According to r2SCAN + spin-orbit coupling, Zr2MnIr [P4/mmm] has a MCA constant of -0.12 MJ/m³ and an E_MCA of -0.053 meV per magnetic atom.

At the r2SCAN+rVV10 level, TiHg3O2F6 [R-3m, rhombohedral] shows an electric field gradient V_zz at Hg of -47.9 ×10²¹ V/m², a Hg quadrupolar asymmetry parameter η_Q of 0.08, a Hg quadrupolar coupling constant C_Q (absolute value) of 449 MHz and a maximum mercury nuclear quadrupole resonance (NQR) frequency of 225 MHz.

At the r2SCAN level, the scandium gold germanide ScAuGe [Pnma, orthorhombic] shows an electric field gradient V_zz at Au of -8.59 ×10²¹ V/m² and an Au quadrupolar asymmetry parameter η_Q of 0.53.

At the r2SCAN + spin-orbit coupling level, the chromium iron carbide CrFe2C [Pnma, orthorhombic] shows a MCA constant of 0.042 MJ/m³ and an E_MCA of 0.0035 meV per magnetic atom.